At the HSE06 on r²SCAN geometries level, an O atom (bonded to 3 In; 3.11 Å from the defect) at interstitial H (charge -1; as H on metal; nearest metals Ga at 1.6 Å, Zn at 2.1 Å, Ga at 3.2 Å, Zn at 3.4 Å and In at 3.7 Å) in low-density non-crystalline InGaZnO4 (mass density 4.75 g/cm³) (remark: such values missed their lab check; a learned potential made the glass; usually not the lowest form at this charge) shows a C_Q (e²qQ/h) of ¹⁷O of 5.42 MHz.